Simulation summary

Crystal & Case & Theory & Remark & Result \\
\hline
isolated slab with 6 metal-atom layers built from bulk antipolar Pbca Hf0.5Zr0.5O2 in the (100) orientation & indexed on a 10.0 × 5.2 × 5.1 Å cell, Hf and Zr in alternate planes, with 2 × (O replaced by NH) on each face per 27 Å² cell & LDA on r²SCAN+rVV10 geometries & not checked against measurements; the bare film is only metastable & ΔE_rxn of the bare slab with NH3, evolving H2O, per O exchanged for NH (negative if exothermic) 0.758 eV \\
freestanding (110)-oriented tetragonal HfO2 (P42/nmc) thin film with a thickness of 6 cation layers & indexed on a 3.6 × 3.6 × 5.2 Å cell, with 2 NH3 taken up on each face per 26 Å² cell & r²SCAN on r²SCAN+rVV10 geometries & not checked against measurements; it may have no barrier to the lower form; the bare film was held to its symmetry; only metastable & binding energy per adsorbed NH3 relative to the pristine film (negative for favorable binding) -0.828 eV \\
a free-standing (011) film of 8 cation layers cut from polar orthorhombic (Pca21) ZrO2 & polar axis c, with 3 × (O replaced by 2 F) on each face per 38 Å² cell & PBEsol on r²SCAN+rVV10 geometries & not checked against measurements; includes the effect of the field from its faces' net charge; the bare film is only metastable & surface reaction energy for HF on the bare film, per O swapped for 2 F with H2O eliminated (negative if downhill) -1.843 eV \\